{"compound": "Ti4C3Si MAX phase", "method": "r2SCAN", "formation energy [eV atom⁻¹]": -1.0}
{"compound": "WMo3S8", "space_group": "Pmm2", "system": "-1% biaxial strain in the (010) plane", "method": "HSE06@PBE", "theoretical lowest direct band-gap energy E_dir [eV]": 1.926}
{"compound": "Pd3Ru", "space_group": "Pm-3m", "method": "PBE", "longitudinal sound velocity vl (polycrystalline) [km s⁻¹]": 5.173, "vt (polycrystal) [km s⁻¹]": 2.686, "Debye temperature from elastic constants [K]": 363.9}
{"compound": "ilmenite TiFeO3", "space_group": "R-3", "system": "+4.5% shear strain between [1-100] and [0001]", "method": "PBEsol", "net spin moment [μB/atom]": 0.8}